Computed values

Crystal & Theory & Remark & Optical relative permittivity ε$_{opt}$ & Relative permittivity ε$_{r}$ (static) \\
\hline
amorphous Hf49Sc35La16 oxide & r2SCAN+rVV10 & a learned potential made the glass & 4.31 & 21.3 \\